crystal  symmetry  functional  density of states within about 0.2 eV of the Fermi energy [states/eV per atom]
ZrWGe  P-62m  HSE03  0.894